Within r²SCAN, the Ta-Mo-Co compound Ta6MoCo5 [Immm] (remark: not the ground state) is found to have a formation enthalpy of -0.19 eV/atom.